Relaxed structures from a DFT study of an ordered monolayer of the amine C6H7N (R-NH2 → RNH2*, R = phenyl) on bare β-Ga2O3(010)

They can include metastable forms, forms that only their symmetry keeps from distorting, and reference structures, such as a clean host or a free molecule. Many lattices were held, and may come from another functional. Learned potentials proposed many of the starting structures, and made any amorphous part.

A slab (18 C, 24 Ga, 21 H, 3 N and 36 O atoms), relaxed in rev-vdW-DF2 with the first 20 atoms held:
102
Lattice="2.8843 11.8541 0 -5.7975 0 0 0 0 36" pbc="T T F"
O -4.342 0.069 1.014
O -4.298 3.641 1.036
O -1.664 3.983 1
O -1.263 7.878 1
O 1.372 8.219 1.035
O 1.416 11.791 1.014
Ga -4.383 1.8 1.404
Ga -0.049 4.481 1.366
Ga -2.877 7.38 1.366
Ga 1.456 10.06 1.404
Ga -1.458 0.983 2.488
Ga -2.792 4.064 2.47
Ga -0.135 7.796 2.471
Ga -1.469 10.877 2.488
O 0.099 5.854 2.574
O -3.025 6.006 2.574
O 0.068 2.008 2.723
O -2.979 2.07 2.684
O 0.053 9.79 2.684
O -2.995 9.852 2.723
O -4.323 0 4.138
O -1.506 0.001 4.093
O -1.623 4.066 4.12
O -1.282 7.781 4.102
O -4.224 3.889 4.156
Ga 0.005 4.927 4.22
Ga -2.9 6.919 4.226
O 1.336 7.965 4.181
Ga -4.477 1.911 4.258
Ga 1.559 9.94 4.304
Ga -1.456 0.98 5.616
O -3.026 2.066 5.729
Ga -2.796 4.024 5.658
Ga -0.109 7.866 5.654
O 0.115 9.821 5.673
Ga -1.428 10.846 5.703
O 0.115 1.97 5.763
O -2.95 5.924 5.783
O 0.013 5.916 5.767
O -3.074 10.031 5.839
O -1.368 7.936 7.144
O -4.278 3.91 7.215
O -4.208 0.025 7.272
O -1.476 0.208 7.309
Ga -4.439 1.91 7.315
O -1.561 3.797 7.323
Ga -2.939 6.968 7.348
O 1.351 8.051 7.252
Ga -0.08 4.972 7.369
Ga 1.69 10.065 7.526
Ga -1.355 1.841 8.239
Ga -0.155 7.87 8.6
Ga -3.132 4.184 8.742
O 0.167 6.028 8.833
O 0.185 9.766 8.769
Ga -1.311 10.847 8.824
O 0.274 2.013 8.899
O -2.957 2.271 8.944
O -2.726 5.954 8.864
O -2.889 9.985 8.966
H -3.601 1.142 9.9
H -1.953 6.957 9.929
H 0.74 3.329 10.041
H 0.783 5.03 10.013
H -2.166 8.617 10.013
N -1.469 7.861 10.214
N -4.475 4.158 10.308
N -3.952 0.267 10.404
H 1.401 10.988 10.366
H -4.906 0.513 10.701
H 0.904 6.985 11.15
H -2.167 5.088 11.319
C 1.071 11.34 11.349
C -3.09 0.022 11.543
C -1.029 7.855 11.581
C -4.074 4.137 11.685
C 0.229 7.35 11.931
C -2.84 4.671 12.075
H -0.104 3.194 12.349
H -2.878 8.682 12.307
H -2.881 10.787 12.302
C 1.921 11.208 12.449
C -1.882 8.329 12.583
C 0.863 3.606 12.654
C -3.504 0.41 12.82
H -4.491 0.856 12.957
C 0.616 7.312 13.272
C -2.478 4.688 13.424
H 1.589 6.893 13.536
H -1.518 5.123 13.714
C 1.514 11.587 13.73
C -2.649 0.26 13.912
C -1.479 8.322 13.918
C -4.567 3.62 14
C -0.229 7.806 14.269
C -3.339 4.162 14.39
H 2.192 11.469 14.58
H 0.547 3.207 14.748
H -2.156 8.704 14.687
H -2.984 0.571 14.905
H 0.087 7.786 15.314
H -3.055 4.178 15.445

A slab (18 C, 24 Ga, 21 H, 3 N and 36 O atoms), relaxed in rev-vdW-DF2 with the first 20 atoms held:
102
Lattice="2.8843 11.8541 0 -5.7975 0 0 0 0 36" pbc="T T F"
O -4.342 0.069 1.014
O -4.298 3.641 1.036
O -1.664 3.983 1
O -1.263 7.878 1
O 1.372 8.219 1.035
O 1.416 11.791 1.014
Ga -4.383 1.8 1.404
Ga -0.049 4.481 1.366
Ga -2.877 7.38 1.366
Ga 1.456 10.06 1.404
Ga -1.458 0.983 2.488
Ga -2.792 4.064 2.47
Ga -0.135 7.796 2.471
Ga -1.469 10.877 2.488
O 0.099 5.854 2.574
O -3.025 6.006 2.574
O 0.068 2.008 2.723
O -2.979 2.07 2.684
O 0.053 9.79 2.684
O -2.995 9.852 2.723
O -4.304 0.01 4.086
O -1.489 0.012 4.14
O -1.652 4.068 4.119
O -1.296 7.802 4.117
O 1.304 7.97 4.146
O -4.258 3.896 4.174
Ga -0.031 4.935 4.226
Ga -2.921 6.937 4.222
Ga -4.493 1.924 4.291
Ga 1.556 9.952 4.265
Ga -0.101 7.83 5.643
Ga -1.462 10.859 5.591
Ga -1.487 1.013 5.708
O -3.062 2.022 5.716
Ga -2.843 4.017 5.668
O 0.117 9.797 5.715
O 0.143 1.861 5.815
O -0.002 5.925 5.781
O -2.941 5.967 5.776
O -3.036 9.889 5.77
O -4.316 3.848 7.194
O -1.67 3.947 7.216
O 1.391 7.957 7.193
O -1.528 0.006 7.291
Ga -0.088 4.862 7.345
O -1.318 8.069 7.308
O -1.41 11.648 7.274
Ga -4.478 1.782 7.432
Ga -2.814 6.913 7.384
Ga 1.52 9.962 7.35
Ga -1.496 10.018 8.215
Ga -3.029 4.09 8.628
Ga 0.222 7.663 8.69
Ga -1.458 1.143 8.785
O -2.997 2.12 8.762
O 0.125 1.978 8.878
O -2.915 5.94 8.913
O -0.073 5.869 8.862
O 0.118 9.612 8.888
O -3.116 9.802 8.91
H 2.057 10.907 9.852
H -4.85 3.078 10.007
H 0.801 4.75 10.071
N -4.337 3.964 10.267
H -3.869 6.829 10.254
H 1.983 8.501 10.315
N 1.431 11.653 10.329
N 1.351 7.689 10.425
H 0.517 11.183 10.375
H -1.072 6.576 10.769
H -4.898 0.934 10.916
H -1.931 3.054 11.065
C -0.97 0.135 11.642
C -3.811 3.984 11.603
C 0.557 7.731 11.629
C -0.704 7.115 11.652
C -5.494 0.696 11.804
C -2.54 3.466 11.877
H 0.236 4.92 12.444
H 0.134 11.268 12.627
C -4.569 4.52 12.652
H 1.996 8.899 12.737
H -2.441 6.643 12.835
C -1.472 7.148 12.817
C 1.021 8.406 12.761
C 1.123 11.714 12.761
C -5.026 0.976 13.091
H -4.045 1.438 13.216
C -2.049 3.462 13.183
H -1.062 3.041 13.382
C 0.24 8.445 13.919
C -1.281 0.131 14.042
C -4.07 4.531 13.955
C -1.004 7.811 13.954
C -0.012 0.687 14.212
C -2.809 3.994 14.227
H 1.119 4.958 14.757
H 0.611 8.978 14.798
H -1.611 7.838 14.863
H 0.974 11.767 14.909
H -5.434 0.913 15.213
H -2.416 3.994 15.247

A slab (18 C, 24 Ga, 21 H, 3 N and 36 O atoms), relaxed in rev-vdW-DF2 with the first 20 atoms held:
102
Lattice="2.8843 11.8541 0 -5.7975 0 0 0 0 36" pbc="T T F"
O -4.342 0.069 1.014
O -4.298 3.641 1.036
O -1.664 3.983 1
O -1.263 7.878 1
O 1.372 8.219 1.035
O 1.416 11.791 1.014
Ga -4.383 1.8 1.404
Ga -0.049 4.481 1.366
Ga -2.877 7.38 1.366
Ga 1.456 10.06 1.404
Ga -1.458 0.983 2.488
Ga -2.792 4.064 2.47
Ga -0.135 7.796 2.471
Ga -1.469 10.877 2.488
O 0.099 5.854 2.574
O -3.025 6.006 2.574
O 0.068 2.008 2.723
O -2.979 2.07 2.684
O 0.053 9.79 2.684
O -2.995 9.852 2.723
O -4.325 0.001 4.138
O -1.622 4.067 4.118
O -1.281 7.782 4.104
O 1.378 11.848 4.085
O -4.225 3.889 4.157
Ga 0.005 4.931 4.224
Ga -2.9 6.921 4.226
O 1.334 7.963 4.18
Ga -4.478 1.912 4.262
Ga 1.556 9.934 4.304
Ga -1.451 0.97 5.604
O -3.018 2.065 5.726
Ga -2.798 4.028 5.652
Ga -0.109 7.866 5.66
O 0.11 9.823 5.676
Ga -1.436 10.844 5.701
O 0.119 1.964 5.774
O -2.95 5.927 5.782
O 0.011 5.917 5.772
O -3.081 10.027 5.84
O -4.276 3.911 7.211
O -1.363 7.938 7.153
O 1.345 8.049 7.249
O -4.218 0.016 7.273
O -1.474 0.21 7.3
Ga -4.415 1.906 7.329
O -1.553 3.804 7.314
Ga -2.938 6.977 7.347
Ga -0.07 4.984 7.384
Ga 1.677 10.066 7.534
Ga -1.351 1.876 8.173
Ga -0.148 7.853 8.614
Ga -3.129 4.198 8.729
O 0.188 9.758 8.792
Ga -1.323 10.811 8.81
O 0.254 2.046 8.903
O -2.963 2.258 8.888
O -2.709 5.956 8.855
O 0.192 6.017 8.856
O -2.903 9.962 8.965
H -3.495 1.072 9.903
H -1.949 6.946 9.947
H -4.97 3.266 10.004
H -2.192 8.606 9.957
H 0.82 4.945 10.193
N -1.485 7.867 10.202
N -4.056 0.282 10.34
N -4.396 4.087 10.346
H -5.003 0.694 10.354
H 1.134 10.897 10.957
H -2.007 3.072 11.112
H 0.873 7.082 11.24
C -1.086 7.929 11.578
C -3.916 3.911 11.695
C -0.689 11.832 11.663
C 0.561 11.228 11.832
C -2.65 3.369 11.946
C 0.167 7.462 11.986
H -2.949 8.81 12.195
C -1.976 8.442 12.53
H -5.307 0.841 12.616
H 0.078 4.697 12.575
C -4.336 0.36 12.769
C -4.735 4.268 12.771
C 1.043 11.034 13.129
C -2.217 3.18 13.26
C 0.507 7.475 13.341
H 2.021 10.569 13.272
H -1.237 2.736 13.445
H 1.484 7.098 13.651
C -1.63 8.457 13.879
C -3.847 0.151 14.058
C -4.291 4.096 14.083
C 0.291 11.422 14.24
C -3.031 3.548 14.332
C -0.39 7.963 14.292
H -2.334 8.858 14.614
H -4.444 0.461 14.919
H 0.859 4.394 14.911
H 0.68 11.257 15.248
H -0.118 7.974 15.35
H -2.686 3.402 15.358

A slab (12 C, 24 Ga, 14 H, 2 N and 36 O atoms), relaxed in rev-vdW-DF2 with the first 20 atoms held:
88
Lattice="2.8843 11.8541 0 -5.7975 0 0 0 0 36" pbc="T T F"
O -4.342 0.069 1.014
O -4.298 3.641 1.036
O -1.664 3.983 1
O -1.263 7.878 1
O 1.372 8.219 1.035
O 1.416 11.791 1.014
Ga -4.383 1.8 1.404
Ga -0.049 4.481 1.366
Ga -2.877 7.38 1.366
Ga 1.456 10.06 1.404
Ga -1.458 0.983 2.488
Ga -2.792 4.064 2.47
Ga -0.135 7.796 2.471
Ga -1.469 10.877 2.488
O 0.099 5.854 2.574
O -3.025 6.006 2.574
O 0.068 2.008 2.723
O -2.979 2.07 2.684
O 0.053 9.79 2.684
O -2.995 9.852 2.723
O -1.516 0.019 4.12
O -4.204 3.887 4.142
O -1.605 4.065 4.102
O -1.266 7.772 4.113
O -1.438 11.845 4.134
Ga -4.461 1.903 4.22
Ga 0.024 4.925 4.218
Ga -2.891 6.919 4.237
O 1.349 7.972 4.188
Ga 1.542 9.952 4.3
Ga -2.76 4.028 5.631
Ga -1.464 0.964 5.683
O 0.101 1.976 5.696
O -3.026 2.058 5.714
Ga -0.086 7.841 5.67
O 0.109 9.817 5.684
Ga -1.433 10.834 5.698
O -2.916 5.928 5.801
O 0.062 5.89 5.769
O -3.11 10.093 5.846
Ga -4.486 1.905 7.171
O -4.155 3.879 7.209
O -1.352 7.92 7.153
O 1.346 8.04 7.236
O -4.175 0.031 7.257
O -1.469 3.786 7.274
O -1.456 0.291 7.427
Ga 0.045 4.953 7.391
Ga -2.929 6.98 7.385
Ga 1.681 10.041 7.539
Ga -1.303 1.879 8.44
Ga -2.869 4.207 8.634
Ga -0.143 7.833 8.62
O 0.432 2.097 8.825
O 0.167 5.998 8.841
O 0.211 9.762 8.806
Ga -1.305 10.819 8.807
O -2.803 5.967 8.932
O -2.819 9.85 8.856
O -2.671 2.556 9.416
H -4.703 1.12 9.81
H -1.82 6.894 10.108
H -2.057 8.538 10.233
N -4.231 0.294 10.345
N -1.336 7.799 10.331
H 2.054 10.931 10.469
H -3.301 0.656 10.591
H 0.932 6.528 10.937
C 2.426 11.262 11.444
C -4.992 0.003 11.543
C -0.677 7.803 11.615
C 0.521 7.093 11.78
H 0.739 10.48 12.528
H -2.168 9.053 12.558
C 1.702 10.989 12.606
C -1.228 8.51 12.688
C -4.477 0.354 12.794
H -3.499 0.837 12.864
C 1.155 7.095 13.023
H -3.707 6.545 13.148
C -5.215 0.087 13.949
C -0.585 8.503 13.928
C 2.217 11.324 13.861
C 0.608 7.8 14.1
H -1.025 9.057 14.761
H 1.647 11.098 14.765
H -4.805 0.364 14.923
H 1.113 7.799 15.069

A slab (12 C, 24 Ga, 14 H, 2 N and 36 O atoms), relaxed in rev-vdW-DF2 with the first 20 atoms held:
88
Lattice="2.8843 11.8541 0 -5.7975 0 0 0 0 36" pbc="T T F"
O -4.342 0.069 1.014
O -4.298 3.641 1.036
O -1.664 3.983 1
O -1.263 7.878 1
O 1.372 8.219 1.035
O 1.416 11.791 1.014
Ga -4.383 1.8 1.404
Ga -0.049 4.481 1.366
Ga -2.877 7.38 1.366
Ga 1.456 10.06 1.404
Ga -1.458 0.983 2.488
Ga -2.792 4.064 2.47
Ga -0.135 7.796 2.471
Ga -1.469 10.877 2.488
O 0.099 5.854 2.574
O -3.025 6.006 2.574
O 0.068 2.008 2.723
O -2.979 2.07 2.684
O 0.053 9.79 2.684
O -2.995 9.852 2.723
O -1.515 0.019 4.123
O -4.204 3.89 4.144
O -1.601 4.07 4.101
O -1.265 7.764 4.109
O -1.442 11.846 4.13
Ga -4.463 1.903 4.219
Ga 0.026 4.933 4.219
Ga -2.889 6.915 4.237
O 1.358 7.971 4.194
Ga 1.543 9.954 4.313
Ga -2.757 4.024 5.628
O 0.095 9.801 5.649
Ga -1.466 0.96 5.69
O 0.098 1.978 5.691
O -3.025 2.06 5.709
Ga -0.087 7.852 5.665
Ga -1.429 10.828 5.689
O -2.905 5.926 5.804
O 0.071 5.902 5.772
O -3.115 10.111 5.876
O -4.154 0.03 7.233
Ga -4.488 1.898 7.162
O -4.142 3.88 7.208
O -1.348 7.939 7.159
O -1.457 3.785 7.278
O 1.393 8.068 7.266
O -1.456 0.304 7.439
Ga 0.056 4.95 7.387
Ga -2.911 6.968 7.389
Ga 1.751 10.075 7.61
Ga -1.239 1.887 8.455
Ga -2.859 4.208 8.625
Ga -0.111 7.845 8.601
O 0.487 2.062 8.831
O 0.194 6.006 8.823
O 0.223 9.771 8.772
Ga -1.242 10.897 8.826
O -2.772 5.965 8.941
O -2.81 10.021 9.008
O -2.614 2.573 9.434
H -3.543 1.261 9.952
H -1.765 6.908 10.115
N -1.266 7.805 10.325
H -1.974 8.561 10.26
N -3.902 0.352 10.371
H 1.369 10.91 10.515
H -4.87 0.595 10.621
H 1.029 6.519 10.836
C 1.01 11.314 11.467
C -3.119 0.085 11.566
C -0.548 7.797 11.579
C 0.654 7.088 11.693
H -3.036 10.694 12.547
H -2.006 9.023 12.582
C 1.786 11.176 12.62
C -1.05 8.504 12.674
C -3.585 0.555 12.797
H -4.552 1.063 12.854
C 1.343 7.099 12.907
H -3.516 6.545 12.994
C -2.804 0.398 13.942
C -0.35 8.515 13.882
C 1.331 11.64 13.855
C 0.85 7.814 14.001
H -0.748 9.077 14.73
H 1.949 11.519 14.748
H -3.171 0.771 14.901
H 1.401 7.822 14.945

A slab (12 C, 24 Ga, 14 H, 2 N and 36 O atoms), relaxed in rev-vdW-DF2 with the first 20 atoms held:
88
Lattice="2.8843 11.8541 0 -5.7975 0 0 0 0 36" pbc="T T F"
O -4.342 0.069 1.014
O -4.298 3.641 1.036
O -1.664 3.983 1
O -1.263 7.878 1
O 1.372 8.219 1.035
O 1.416 11.791 1.014
Ga -4.383 1.8 1.404
Ga -0.049 4.481 1.366
Ga -2.877 7.38 1.366
Ga 1.456 10.06 1.404
Ga -1.458 0.983 2.488
Ga -2.792 4.064 2.47
Ga -0.135 7.796 2.471
Ga -1.469 10.877 2.488
O 0.099 5.854 2.574
O -3.025 6.006 2.574
O 0.068 2.008 2.723
O -2.979 2.07 2.684
O 0.053 9.79 2.684
O -2.995 9.852 2.723
O -1.508 0.012 4.102
O -1.627 4.056 4.112
O -1.314 7.792 4.078
O 1.301 7.973 4.148
O -4.231 3.876 4.166
Ga 0 4.915 4.224
Ga -2.932 6.924 4.224
O -1.433 11.847 4.151
Ga -4.475 1.905 4.279
Ga 1.55 9.95 4.271
Ga -1.47 1.014 5.618
Ga -0.147 7.841 5.599
O -3.032 2.065 5.745
Ga -2.789 4.033 5.659
O 0.115 9.833 5.721
Ga -1.454 10.864 5.734
O 0.128 1.928 5.803
O -2.976 5.933 5.769
O 0.022 5.908 5.768
O -3.068 9.977 5.771
O -1.417 7.93 7.089
O -1.519 3.887 7.245
O 1.273 7.991 7.155
O -1.548 0.083 7.26
O -4.255 3.892 7.275
Ga -4.48 1.917 7.399
Ga 0.012 4.989 7.402
Ga -2.963 6.957 7.369
Ga 1.575 9.97 7.37
O -1.405 11.833 7.353
Ga -1.488 1.512 8.401
Ga -0.139 7.814 8.475
Ga -2.792 4.171 8.657
O -3.052 9.746 8.784
Ga -1.513 10.647 8.826
O -3.072 2.216 8.873
O -3.095 5.959 8.87
O -0.136 6.05 8.922
O 0.032 9.621 8.909
O 0.119 2.003 8.952
H -4.898 0.947 9.894
H -0.763 3.469 10.234
H -1.084 5.108 10.15
N -1.514 4.171 10.347
N -4.464 0.102 10.405
H 1.902 10.581 10.475
H -3.525 0.403 10.692
H -3.64 5.573 11.112
C 2.186 11.005 11.446
C -2.198 4.041 11.604
C -2.388 11.674 11.579
C -3.321 4.841 11.862
H -0.896 2.474 12.34
C -1.777 3.092 12.541
H 0.452 10.259 12.479
C 1.396 10.802 12.58
C -4.851 0.283 12.829
H -3.905 0.824 12.92
C -4.015 4.681 13.062
H 0.901 5.297 13.257
C -2.475 2.95 13.743
C 1.81 11.258 13.833
C -5.65 0.07 13.954
C -3.596 3.739 14.007
H -2.132 2.214 14.475
H 1.187 11.087 14.714
H -5.316 0.437 14.927
H -4.144 3.622 14.944

A slab (6 C, 24 Ga, 7 H, 1 N and 36 O atoms), relaxed in rev-vdW-DF2 with the first 20 atoms held:
74
Lattice="2.8843 11.8541 0 -5.7975 0 0 0 0 36" pbc="T T F"
O -4.342 0.069 1.014
O -4.298 3.641 1.036
O -1.664 3.983 1
O -1.263 7.878 1
O 1.372 8.219 1.035
O 1.416 11.791 1.014
Ga -4.383 1.8 1.404
Ga -0.049 4.481 1.366
Ga -2.877 7.38 1.366
Ga 1.456 10.06 1.404
Ga -1.458 0.983 2.488
Ga -2.792 4.064 2.47
Ga -0.135 7.796 2.471
Ga -1.469 10.877 2.488
O 0.099 5.854 2.574
O -3.025 6.006 2.574
O 0.068 2.008 2.723
O -2.979 2.07 2.684
O 0.053 9.79 2.684
O -2.995 9.852 2.723
O -1.496 0.018 4.14
O -1.624 4.068 4.084
O -1.321 7.807 4.091
O -1.418 11.84 4.121
O -4.247 3.882 4.156
Ga -0.007 4.935 4.229
Ga -2.942 6.936 4.222
O 1.294 7.985 4.153
Ga -4.484 1.9 4.293
Ga 1.558 9.964 4.267
Ga -2.807 4.009 5.601
Ga -0.153 7.84 5.61
Ga -1.49 1.011 5.711
O -3.047 2.04 5.71
O 0.115 9.802 5.746
Ga -1.447 10.87 5.671
O 0.15 1.839 5.817
O -2.971 5.941 5.759
O 0.025 5.938 5.772
O -3.044 9.94 5.779
O -1.544 3.935 7.107
O -4.286 3.857 7.177
O -1.407 7.977 7.199
O 1.348 7.979 7.214
O -1.589 0.016 7.311
Ga 1.563 9.96 7.344
O -1.392 11.731 7.348
Ga -0.013 4.93 7.384
Ga -2.913 6.871 7.395
Ga -4.555 1.863 7.476
Ga -2.854 4.081 8.467
Ga -0.044 7.678 8.52
Ga -1.536 10.307 8.523
Ga -1.505 1.177 8.784
O -3.014 2.253 8.837
O 0.085 1.967 8.916
O -2.92 5.834 8.902
O -0.005 5.937 8.918
O -3.195 9.894 8.941
O 0.016 9.502 8.998
H 1.427 10.901 10.16
N -1.633 0.021 10.488
H -0.776 0.317 10.983
C -2.793 0.165 11.343
H -0.4 9.918 11.325
H -2.527 2.3 11.541
C -0.691 10.909 11.677
C -3.135 1.436 11.817
C -1.827 11.079 12.476
C -4.264 1.596 12.616
H -2.431 10.207 12.737
C -5.06 0.493 12.945
H -4.531 2.592 12.973
H -0.145 0.623 13.577

A slab (6 C, 24 Ga, 7 H, 1 N and 36 O atoms), relaxed in rev-vdW-DF2 with the first 20 atoms held:
74
Lattice="2.8843 11.8541 0 -5.7975 0 0 0 0 36" pbc="T T F"
O -4.342 0.069 1.014
O -4.298 3.641 1.036
O -1.664 3.983 1
O -1.263 7.878 1
O 1.372 8.219 1.035
O 1.416 11.791 1.014
Ga -4.383 1.8 1.404
Ga -0.049 4.481 1.366
Ga -2.877 7.38 1.366
Ga 1.456 10.06 1.404
Ga -1.458 0.983 2.488
Ga -2.792 4.064 2.47
Ga -0.135 7.796 2.471
Ga -1.469 10.877 2.488
O 0.099 5.854 2.574
O -3.025 6.006 2.574
O 0.068 2.008 2.723
O -2.979 2.07 2.684
O 0.053 9.79 2.684
O -2.995 9.852 2.723
O -1.518 0.024 4.12
O -1.611 4.064 4.109
O -1.284 7.776 4.092
O -1.436 11.846 4.135
Ga -4.473 1.903 4.232
O -4.213 3.885 4.153
Ga 0.017 4.926 4.228
Ga -2.903 6.911 4.234
O 1.341 7.971 4.169
Ga 1.552 9.961 4.298
Ga -2.771 4.025 5.643
Ga -0.095 7.85 5.611
Ga -1.481 0.972 5.683
O 0.096 1.959 5.714
O -3.042 2.064 5.736
O 0.117 9.816 5.675
Ga -1.427 10.838 5.703
O -2.919 5.923 5.792
O 0.06 5.902 5.784
O -3.099 10.086 5.838
O -1.359 7.949 7.105
Ga -4.505 1.889 7.213
O -4.196 3.88 7.238
O 1.398 8.047 7.188
O -4.172 0.005 7.271
O -1.481 3.808 7.285
O -1.495 0.253 7.409
Ga 0.026 4.97 7.423
Ga -2.891 6.955 7.391
Ga 1.683 10.064 7.529
Ga -1.291 1.81 8.472
Ga -0.046 7.814 8.463
Ga -2.87 4.209 8.637
O 0.129 9.658 8.802
Ga -1.343 10.806 8.838
O 0.423 2.008 8.862
O -2.894 5.966 8.923
O 0.019 6.053 8.891
O -2.93 9.988 8.944
O -2.706 2.512 9.36
H -3.568 1.138 10.011
N -3.931 0.228 10.407
H 1.343 10.766 10.433
H -4.888 0.474 10.693
C 0.972 11.063 11.418
C -0.259 11.703 11.576
H -3.131 10.207 12.428
C 1.718 10.735 12.553
C -3.618 0.173 12.849
H -4.578 0.685 12.96
C 1.252 11.053 13.83
C 0.024 11.701 13.975
H 1.84 10.788 14.711
H -3.233 0.104 14.968

A slab (6 C, 24 Ga, 7 H, 1 N and 36 O atoms), relaxed in rev-vdW-DF2 with the first 20 atoms held:
74
Lattice="2.8843 11.8541 0 -5.7975 0 0 0 0 36" pbc="T T F"
O -4.342 0.069 1.014
O -4.298 3.641 1.036
O -1.664 3.983 1
O -1.263 7.878 1
O 1.372 8.219 1.035
O 1.416 11.791 1.014
Ga -4.383 1.8 1.404
Ga -0.049 4.481 1.366
Ga -2.877 7.38 1.366
Ga 1.456 10.06 1.404
Ga -1.458 0.983 2.488
Ga -2.792 4.064 2.47
Ga -0.135 7.796 2.471
Ga -1.469 10.877 2.488
O 0.099 5.854 2.574
O -3.025 6.006 2.574
O 0.068 2.008 2.723
O -2.979 2.07 2.684
O 0.053 9.79 2.684
O -2.995 9.852 2.723
O -1.495 0.016 4.139
O -1.643 4.077 4.094
O -1.312 7.803 4.11
O -1.409 11.838 4.115
O -4.264 3.887 4.165
Ga -0.024 4.945 4.235
Ga -2.94 6.942 4.224
O 1.287 7.98 4.153
Ga 1.545 9.96 4.237
Ga -4.479 1.901 4.29
Ga -2.836 4.018 5.615
Ga -0.149 7.832 5.644
Ga -1.494 1.015 5.713
O -3.053 2.029 5.704
O 0.111 9.802 5.743
O -3.031 9.909 5.728
Ga -1.453 10.891 5.675
O 0.171 1.783 5.818
O -0.004 5.933 5.793
O -2.977 5.968 5.777
O -1.572 3.916 7.101
O -4.288 3.835 7.16
O 1.278 7.98 7.231
Ga 1.565 9.973 7.234
O -1.618 0.011 7.299
O -1.438 8.056 7.282
Ga -0.026 4.883 7.389
Ga -2.947 6.892 7.416
O -1.43 11.609 7.403
Ga -4.555 1.811 7.484
Ga -1.582 10.019 8.427
Ga -2.871 4.057 8.474
Ga -0.041 7.635 8.64
Ga -1.532 1.14 8.826
O 0.012 2.032 8.834
O -3.053 2.218 8.852
O -2.935 5.822 8.893
O -0.021 5.879 8.917
O -3.299 9.82 8.861
O -0.161 9.35 9.321
H 1.828 10.862 9.894
N 1.288 11.672 10.352
H 0.348 11.279 10.488
H -5.125 1.203 10.771
C -1.019 0.171 11.638
C 0.201 0.853 11.696
H 0.254 11.109 12.751
C 1.206 11.644 12.809
C -5.039 1.143 12.943
H -4.093 1.686 12.991
C -1.111 0.087 14.049
C 0.109 0.761 14.119
H 1.255 11.64 14.962
H -5.246 0.995 15.09
